Task: estimate the HSE06, on the structure from r2SCAN+U, of the electrons alone, at long wavelengths result for ScV2O6 (space group Cm).
Answer: birefringence 0.112 and refractive index 2.025